First-principles data

DFT (r2SCAN) predicts that the (211) surface of Cr5B3 in I4/mcm (no spin) has a surface energy γ of 3.8 J m⁻².
r²SCAN+rVV10 predicts that Zr3SnC in Cmcm has a bulk modulus B<sub>0</sub> of 137 GPa.